## bare NiSi(010), in the setting Pnma, whose b is the shortest axis, surface Ni atom (bonded to H and 4 Si, and to Al of the adsorbate; 0.1 Å above the adsorbate-free surface's top heavy atom) beside reacted AlHMe2 (split into CH4Al (on Ni and Si) and CH3 (on Si)), coverage 0.89 per nm²
PBEsol ΔSCF on r²SCAN+rVV10 geometries results
remark: its lab check passed, but had no case like this; the thin slab distorts; the surface is metastable, as it has a lower form; other products may be lower
core-level Ni 2p3/2 binding-energy shift (relative to the substrate's own line): -0.25 eV